Simulation summary

When RbAlO₂ [Fd3̄m, No. 227] is calculated with HSE06, the ion-clamped dielectric constant is 2.60, the index of refraction is 1.61, the n_max − n_min is 0.000, the R (below Eg) is 0.055 and the electronic contribution to the polarizability is 5.37 Å³ per formula unit. We ran r2SCAN on BaMgGe [P4/nmm, No. 129] and found that its one-dimensional r.m.s. amplitude of vibration of barium atoms at 0 K is 0.042 Å, its one-dimensional r.m.s. amplitude of vibration of magnesium atoms at 0 K is 0.060 Å and its one-dimensional r.m.s. amplitude of vibration of germanium atoms at 0 K is 0.045 Å.